Simulation summary

COS adsorbed on bare Mo(110), coverage 0.89 per nm², intact by r2SCAN+rVV10 (remark: partly dissociated, with a bond stretched by over 18%; at best metastable, as a reacted form is lower in r2SCAN+rVV10) -> energy cost of deforming the surface to its adsorbed geometry 0.30 eV, ΔE_def of the adsorbate 4.70 eV, adsorbate-surface interaction energy relative to the deformed fragments -8.07 eV, nonlocal dispersion component of E_ads -0.36 eV, ZPE change on adsorption -0.02 eV, highest harmonic wavenumber of the adsorbate 1059 cm-1
N₂H₄ + O → NH₂NH + OH reaction with all species adsorbed on W(110) by optB88-vdW//rev-vdW-DF2 (remark: not checked against measurements) -> reaction energy at infinite separation of the adsorbed species -0.03 eV
GaInO₄Zn (P2/m), N substituting for O, with its cations ordered, in its lowest form at each charge by DD-r2SCAN (remark: the supercell may bias an open shell's anisotropy; not checked against measurements) -> lowest principal value of the force dipole tensor at defect charge q = 0 (positive when it dilates the crystal) 1.7 eV, median of the three elastic dipole tensor eigenvalues for the defect with charge 0 (positive when the crystal tends to expand) 2.5 eV, highest principal component of the elastic dipole tensor, P_max (charge state 0, positive for expansion of the host) 4.0 eV
monoclinic Ga₂O₃, F-vacancy pair (F_O–V_Ga), in its lowest form at each charge by hybrid DFT (HSE06) (remark: the supercell may bias an open shell's anisotropy; not checked against measurements) -> hydrostatic strain-induced shift in formation energy for charge state q = -1 at ΔV/V = -1.5%, with E_F at the valence band maximum -62 meV, hydrostatic strain-induced shift in formation energy for charge state q = -1 at ΔV/V = +1.5%, with E_F at the valence band maximum 44 meV, E_form(ε_biax = -2%) − E_form(ε_biax = 0), (001) plane, q = -1, E_F = E_V -330 meV, E_form(ε_biax = +2%) − E_form(ε_biax = 0), (001) plane, q = -1, E_F = E_V 199 meV, ΔE_f (q = -1, E_F = E_VBM) at -1% strain under uniaxial stress along [100] 1 meV, ΔE_f (q = -1, E_F = E_VBM) at +1% strain under uniaxial stress along [100] -3 meV
Ru(0001)-p(2×2)-O (θ = 1/4, hcp sites), Hf atom (bonded to 4 O, and to O and Ru of the surface) of intact adsorbed Hf(OMe)4, coverage 0.99 per nm² by PBEsol ΔSCF on r2SCAN+rVV10 geometries (remark: not checked against measurements; less sure for a transition metal in a compound) -> core-level Hf 4f7/2 binding-energy shift (relative to Hf bonded to 4 O in gaseous Hf(OMe)4, after adding the adsorbate-free surface's work function) -0.68 eV
Si(100)-(2×1), with one H on each dimer atom, reaction [C4H10O3P]* + Ru(tmm)(CO)3 → [C4H10O3P]Ru(tmm)(CO)2* + CO (Ru(tmm)(CO)3 = tricarbonyl(trimethylenemethane)ruthenium) at a full inhibitor layer of butylphosphonic acid (bound by BuPO3H2 + H* → PC4H10O3* + H2; 5.1 per nm²), 1.18 nm² cell, gas at 10 Pa by transition-state theory on optB88-vdW//r2SCAN+rVV10 (remark: not checked against measurements; from a constrained structure, not a true saddle; with estimated vibrations) -> log10 of the first-order rate constant for reaction of the adsorbed species, in s⁻¹, at 250 °C -43.9
the Σ13 (510)[001] symmetric tilt grain boundary in C11b MoSi2 by DFT (r2SCAN) -> largest cavity radius, center to nearest nucleus 1.98 angstrom
gas-phase ion-pair formation e⁻ + GaMeF → GaF⁺ + CH3⁻ + e⁻ by CCSD(T)//ωB97X-D3(BJ) (remark: not checked against measurements) -> thermochemical threshold E_th(0 K) 11.24 eV
aqueous oxidation of the Si-H bond of Si(SiH3)(CH3)(OH)-H (a cluster model of silicon with carbon) by peracetic acid, 3 further explicit waters, etchant at 1 mol/L, an alternative to the lowest path found, one-step oxidation by ωB97M-V/C-PCM//B3LYP-D4 (remark: this method missed its lab check; probably too high, as this functional overestimates saddles with a long O-O bond) -> largest free energy barrier at 25 °C measured from the reactants or any preceding minimum 127.5 kJ mol⁻¹
Cu₂O(100) with 5.6 bridging OH per 100 Å² (model for the native oxide on copper), reaction O-H* + CoCp2 → O-Co(C5H5)* + CpH (CoCp2 = bis(cyclopentadienyl)cobalt), 1.43 nm² cell, gas at 10 Pa by transition-state theory on r2SCAN+rVV10 (remark: this method missed its lab check on sticking probabilities; a spin crossing wasn't calculated; its electronic state is in doubt) -> lg(r_net / s⁻¹) per site, competing pathways excluded, T = 150 °C -5.6, lg(r_net / s⁻¹) per site, competing pathways excluded, T = 250 °C -4.8, lg(r_net / s⁻¹) per site, competing pathways excluded, T = 350 °C -4.2, lg(r_net / s⁻¹) per site, competing pathways excluded, T = 450 °C -3.7
gas-phase ion-pair formation e⁻ + Sb(vinyl)Cl2 → Sb(vinyl)Cl⁺ + Cl⁻ + e⁻ by CCSD(T)//ωB97X-D3(BJ) (remark: not checked against measurements) -> thermochemical threshold E_th(0 K) 7.60 eV
amorphous Al₂O₃ film with Pt(111) top and bottom electrodes, interface 1 by DFT (r2SCAN) (remark: one small model of the interface; the same calculation in HSE06 failed its lab check) -> metal/oxide electron barrier height 2.67 eV
SiCl₄ on an a-Al₂O₃ surface with an OH density of 7.2 nm⁻², coverage 0.90 per nm², intact by r2SCAN+rVV10 (remark: one small patch, and a learned potential made the glass; the surface is metastable, as it has a lower form; a bond of the surface opens) -> total Bader charge summed over the adsorbate atoms, net of nuclear charge -0.01 e, change in vacuum level on adsorption 0.93 eV
clean (110)-oriented NiAl surface, I atom (bonded to Si; one of 3 alike) of intact adsorbed SiI4, coverage 1.08 per nm² by r2SCAN ΔSCF on r2SCAN+rVV10 geometries (remark: not checked against measurements; at best metastable, as a reacted form is lower) -> I 3d5/2 binding energy shift relative to I bonded to Si in gas-phase SiI₄ (work function of the adsorbate-free surface added) -1.69 eV, initial-state contribution to the I 3d5/2 core-level shift relative to I bonded to Si in gas-phase SiI₄, with the work function of the adsorbate-free surface added 0.54 eV, final-state contribution to the I 3d5/2 core-level shift relative to I bonded to Si in gas-phase SiI₄, with the work function of the adsorbate-free surface added -2.23 eV
the gas-phase dissociation CoClBr⁻ → CoBr + Cl⁻ by ωB97M-V//ωB97X-D3(BJ) (remark: not checked against measurements) -> E_diss at 0 K 3.11 eV
free pair of neutral chromium and osmium atoms, lowest electronic state found, relative to the separate atoms by scalar-relativistic CCSD(T) (remark: not checked against measurements; lacks spin-orbit coupling, which matters here; less sure, as one determinant describes the pair poorly) -> E_int at R = 1.4 Å 11.80 eV, E_int at R = 1.5 Å 5.276 eV, E_int at R = 1.6 Å 1.533 eV